Computed values

* Rh in Fm-3m, free-standing 1.21 nm thick (110) film, 9 atomic layers: PBEsol on rescaled r2SCAN geometries (remark: functionals differ widely on its moments) largest atomic magnetic moment 0.00 μB
* TiAl (titanium aluminide) in P4/mmm, No. 123, isolated [001] nanowire with a diameter of 0.78 nm, made, indices of the four-atom cell, 12 atoms per repeat, as Al6Ti6: PBEsol on rescaled r2SCAN geometries largest atomic magnetic moment 1.01 μB, lowest atomic magnetic moment (negative if opposed to the largest) -1.01 μB, net sum of the atomic magnetic moments (per 12-atom cell) 0.00 μB
* Ir (iridium) in Fm3̄m, No. 225, free-standing (110) slab, 0.68 nm thick,, 5 atomic layers thick, top surface covered by an ordered hydrogen overlayer at 9.5 atoms nm⁻²: PBEsol on rescaled r2SCAN geometries (remark: functionals differ widely on its moments) largest atomic magnetic moment 0.00 μB
* Co in P63/mmc, cleavage through a sheet of Ru on Co sites in the (0001) plane, 4.78 Ru per nm² or 1 per 4 primitive cells of the plane, neutral cell, cut between atomic planes 1.98 Å apart: PBEsol largest atomic magnetic moment (at a rigid opening of 0.25 Å) 1.76 μB, largest atomic magnetic moment (at a rigid opening of 0.45 Å) 1.78 μB, largest atomic magnetic moment (at a rigid opening of 0.54 Å) 1.78 μB, largest atomic magnetic moment (at a rigid opening of 0.65 Å) 1.79 μB, largest atomic magnetic moment (at a rigid opening of 0.9 Å) 1.79 μB, largest atomic magnetic moment (at a rigid opening of 1.4 Å) 1.79 μB
* CoAl in Pm-3m, free-standing 2.96 nm thick (100) film, 21 atomic layers, both faces Al-terminated: RPBE on rescaled PBEsol geometries largest atomic magnetic moment 0.62 μB, lowest atomic magnetic moment (negative if opposed to the largest) -0.01 μB, net sum of the atomic magnetic moments (per 21-atom cell) 1.74 μB
* CoSi in P213, free-standing 1.21 nm diameter [100] nanowire, 48 atoms per repeat, as Co24Si24: PBEsol on rescaled r2SCAN geometries (remark: functionals differ widely on its moments) largest atomic magnetic moment 0.45 μB, lowest atomic magnetic moment (negative if opposed to the largest) -0.45 μB, net sum of the atomic magnetic moments (per 48-atom cell) 1.31 μB
* RuAl (ruthenium aluminide) in Pm3̄m, No. 221, free-standing (110) slab, 1.05 nm thick,, 5 atomic layers thick, top surface covered by an ordered fluorine overlayer at 7.9 atoms nm⁻²: PBEsol on rescaled r2SCAN geometries (remark: functionals differ widely on its moments) largest atomic magnetic moment 0.00 μB
* NbAs (niobium arsenide) in I4₁md, No. 109, free-standing (100) slab, 0.52 nm thick,, 3-layer slab: PBEsol on rescaled r2SCAN geometries largest atomic magnetic moment 0.36 μB, lowest atomic magnetic moment (negative if opposed to the largest) -0.01 μB, net sum of the atomic magnetic moments (per 12-atom cell) 0.79 μB